Compound; Space group; Case; Theory; Remark; Excess energy per unit surface area vs. the bulk and free H₂ molecules [J/m2]
(010) ordered Sn₀.₅Ge₀.₂₅Si₀.₂₅ surface; Pm, monoclinic; film thickness: 10.6 Å, termination: H; HSE06 hybrid DFT; doubtful: it includes the strain energy of another functional's geometry; 0.231